DFT results

Within r2SCAN+rVV10, a free-standing (001) slab of monoclinic (P21/c) Hf₀.₅Zr₀.₅O₂ with 6 cation layers (cations ordered in alternating Hf and Zr planes, 1 NH₃ per surface, in-plane cell area 27 Å²) (remark: not checked against measurements; sensitive to the arrangement of H) is found to have a change from the bulk in the spacing between cation layers 1 and 2 (counted from the face with the higher vacuum level) of 0.5 %, a change from the bulk in the spacing between cation layers 2 and 3 (counted from the face with the higher vacuum level) of 0.3 %, a change from the bulk in the spacing between cation layers 3 and 4 (counted from the face with the higher vacuum level) of 0.4 %, a change from the bulk in the spacing between cation layers 4 and 5 (counted from the face with the higher vacuum level) of 0.3 % and a change from the bulk in the spacing between cation layers 5 and 6 (counted from the face with the higher vacuum level) of 0.4 %. a free-standing (110) slab of monoclinic (P21/c) ZrO₂ with 12 cation layers (unpassivated) was studied in r2SCAN+rVV10 (remark: this method missed its lab check), where its change from the bulk in the spacing between cation layers 1 and 2 (counted from the surface, mean of both faces) equals -16.2 %, its change from the bulk in the spacing between cation layers 2 and 3 (counted from the surface, mean of both faces) equals 7.1 %, its change from the bulk in the spacing between cation layers 3 and 4 (counted from the surface, mean of both faces) equals -4.5 %, its change from the bulk in the spacing between cation layers 4 and 5 (counted from the surface, mean of both faces) equals 1.7 %, its change from the bulk in the spacing between cation layers 5 and 6 (counted from the surface, mean of both faces) equals -1.3 % and its change from the bulk in the spacing between cation layers 6 and 7 (counted from the surface, mean of both faces) equals 0.8 %. Within r2SCAN+rVV10, an isolated ZnO(0001) slab of 10 cation planes built from the P6_3mc wurtzite phase (unpassivated) (remark: this method missed its lab check; the relaxation didn't fully converge) is found to have a change from the bulk in the spacing between cation layers 1 and 2 (counted from the polarization's positive face) of -2.5 %, a change from the bulk in the spacing between cation layers 2 and 3 (counted from the polarization's positive face) of -1.3 %, a change from the bulk in the spacing between cation layers 3 and 4 (counted from the polarization's positive face) of -1.5 %, a change from the bulk in the spacing between cation layers 4 and 5 (counted from the polarization's positive face) of -1.5 %, a change from the bulk in the spacing between cation layers 5 and 6 (counted from the polarization's positive face) of -1.1 % and a change from the bulk in the spacing between cation layers 6 and 7 (counted from the polarization's positive face) of -1.2 %. a free-standing (010) slab of monoclinic (P21/c) HfO₂ with 4 cation layers (unpassivated) was studied in r2SCAN+rVV10 (remark: this method missed its lab check; it may have no barrier to the lower form; only metastable), where its change from the bulk in the spacing between cation layers 1 and 2 (counted from the surface, mean of both faces) equals -0.2 % and its change from the bulk in the spacing between cation layers 2 and 3 (counted from the surface, mean of both faces) equals 0.9 %. an isolated AlN(0001) slab of 3 cation planes built from the P6_3mc wurtzite phase (OH⁻/H⁺ adsorbed on the positive/negative polar surface, 3 of each per 2×2 supercell of area 33 Å²) was studied in r2SCAN+rVV10 (remark: not checked against measurements), where its change from the bulk in the spacing between cation layers 1 and 2 (counted from the polarization's positive face) equals 8.6 % and its change from the bulk in the spacing between cation layers 2 and 3 (counted from the polarization's positive face) equals 0.2 %. a free-standing (110) film of 3 cation layers cut from rock salt (Fm-3m) MgO (bare) was studied in r2SCAN+rVV10 (remark: this method missed its lab check), where its change from the bulk in the spacing between cation layers 1 and 2 (counted from the surface, mean of both faces) equals -6.6 %. Within r2SCAN+rVV10, an isolated slab of 4 cation layers cleaved from bulk rutile GeO₂ (P42/mnm) along the (110) plane (clean slab with optimized in-plane lattice vectors, areas as cleaved) (remark: this method missed its lab check) is found to have a change from the bulk in the spacing between cation layers 1 and 2 (counted from the surface, mean of both faces) of 1.0 % and a change from the bulk in the spacing between cation layers 2 and 3 (counted from the surface, mean of both faces) of 1.5 %. a free-standing (01-11) film of 6 cation layers cut from hexagonal (P-3m1) La2O3 (indexed with a = 3.9 Å, b = 3.9 Å, c = 6.1 Å, slab cell relaxed in plane, per-area values normalized to the as-cut area, no adsorbates) was studied in r2SCAN+rVV10 (remark: this method missed its lab check), where its change from the bulk in the spacing between cation layers 1 and 2 (counted from the surface, mean of both faces) equals 0.2 %, its change from the bulk in the spacing between cation layers 2 and 3 (counted from the surface, mean of both faces) equals 3.3 % and its change from the bulk in the spacing between cation layers 3 and 4 (counted from the surface, mean of both faces) equals 1.5 %. Within r2SCAN+rVV10, a free-standing (110)-oriented anatase TiO₂ film (I41/amd, 6 cation layers thick) (unpassivated) (remark: this method missed its lab check) is found to have a change from the bulk in the spacing between cation layers 1 and 2 (counted from the surface, mean of both faces) of -44.2 %, a change from the bulk in the spacing between cation layers 2 and 3 (counted from the surface, mean of both faces) of 31.3 % and a change from the bulk in the spacing between cation layers 3 and 4 (counted from the surface, mean of both faces) of -25.8 %. Within r2SCAN+rVV10, a free-standing (001) film of 6 cation layers cut from θ (C2/m) Al2O3 (indexed on a 11.8 × 2.9 × 5.6 Å cell, bare) (remark: this method missed its lab check; it may have no barrier to the lower form; only metastable) is found to have a change from the bulk in the spacing between cation layers 1 and 2 (counted from the surface, mean of both faces) of 7.4 %, a change from the bulk in the spacing between cation layers 2 and 3 (counted from the surface, mean of both faces) of -0.2 % and a change from the bulk in the spacing between cation layers 3 and 4 (counted from the surface, mean of both faces) of 0.6 %. a free-standing α-PbO₂-type (Pbcn) SnO₂(100) slab with 4 cation layers (4.7 x 5.7 x 5.2 Å reference cell for hkl, uncovered surfaces) was studied in r2SCAN+rVV10 (remark: this method missed its lab check), where its change from the bulk in the spacing between cation layers 1 and 2 (counted from the surface, mean of both faces) equals -0.9 % and its change from the bulk in the spacing between cation layers 2 and 3 (counted from the surface, mean of both faces) equals -0.6 %. a substrate-free cubic CeO₂ film (Fm-3m fluorite phase, (111) orientation, 5 cation layers) (NH₃ uptake: 1 per 51 Å² per face) was studied in r2SCAN+rVV10 (remark: not checked against measurements), where its change from the bulk in the spacing between cation layers 1 and 2 (counted from the surface, mean of both faces) equals -0.5 % and its change from the bulk in the spacing between cation layers 2 and 3 (counted from the surface, mean of both faces) equals 0.1 %.